Calculations on RbCaNpBr6 (rubidium calcium neptunium bromide) [P-31c, trigonal] with r²SCAN+U yield a mean Bader atomic volume of rubidium of 30.8 Å^3, a mean Bader atomic volume of calcium of 13.9 Å^3, a mean Bader atomic volume of neptunium of 22.5 Å^3 and a mean Bader atomic volume of bromine of 45.0 Å^3. Calculations on intermetallic TiIr2Al3 [Pmc21, orthorhombic] with r²SCAN yield an electronic density of states at the Fermi level N(EF) of 0.20 per eV per atom. Calculations on Pt9Sn2Bi [P4/mmm] with r²SCAN yield a reflectivity (450 nm) of 60 %, a reflectivity (550 nm) of 60 %, a reflectivity (633 nm) of 62 % and a reflectivity (650 nm) of 62 %. Calculations on intermetallic La5AgAl4 [P4/mmm, tetragonal] with r²SCAN yield an unscreened Drude plasma energy of 2.60 eV, a minimum Drude plasma frequency over polarization directions of 2.00 eV, a lowest plasmon excitation energy of 11.74 eV, a localized surface plasmon resonance quality factor −ε1/ε2 at 633 nm of 0.29, a solar absorptance at zero transmittance of 38 % and a T_vis of a 10 nm film of 21 %. Calculations on La2Ni3CuGe4 (lanthanum nickel copper germanide) [P-4m2, tetragonal] with r²SCAN yield a mean Bader atomic volume of lanthanum of 20.6 Å^3, a mean Bader atomic volume of nickel of 14.7 Å^3, a mean Bader atomic volume of copper of 14.3 Å^3 and a mean Bader atomic volume of germanium of 18.3 Å^3. With r²SCAN, we obtain for intermetallic Ti3VPd12 [P4/mmm, tetragonal] a mean atomic volume of 14.8 A^3/atom. Calculations on SrIr2GaSi (strontium iridium gallium silicide) [P4/nmm, tetragonal] with r²SCAN yield a lightness in the CIE L*a*b* color space of 78, an a* value of 2, a CIELAB b* of 4 and a chroma C* of 4. With r²SCAN+U, we obtain for YTiSi2O7 [C2, monoclinic] a magnetic polarization J of 0.089 T. With r²SCAN, we obtain for Li6CaCeO6 (lithium calcium cerium oxide) [P-31c, trigonal] a computed bandgap of 2.79 eV. With HSE, we obtain for MgSnGe2Cl8 [P-1, triclinic] a computed min. direct gap of 3.83 eV, a computed band gap including spin-orbit coupling of 3.56 eV and a computed lowest direct bandgap including spin-orbit interaction of 3.79 eV. With r²SCAN, we obtain for AgCrGeS3 [Cmcm] an occupation n_4p per Ge atom of 2.1, an occupation n_3p per S atom of 4.6 and an occupied S 3p band center relative to the valence band maximum of -3.27 eV. With r²SCAN, we obtain for FePt2 [I4/mmm] an occupation n_3d per Fe atom of 6.5, an occupied Fe 3d band centre relative to EF of -3.54 eV, an occupation n_5d per Pt atom of 9.0 and an occupied Pt 5d band centre relative to EF of -3.53 eV.